DFT results

At the r2SCAN level, an O atom (bonded to 2 In and 2 Zn; 3.32 Å from the defect) at an O vacancy holding two H (charge +2; as one H on metal and a hydroxyl; the missing O was bonded to 1 In, 1 Ga and 2 Zn; nearest metals Ga at 1.8 Å, Zn at 2.1 Å, In at 2.3 Å, Zn at 2.5 Å and Zn at 3.3 Å) in a-InGaZnO$_{4}$ cooled at a rate of 270 × 10¹² K/s (remark: such values missed their lab check; a learned potential made the glass) shows a nuclear quadrupole coupling constant C_Q of ¹⁷O of 2.53 MHz and a quadrupolar asymmetry of 0.39.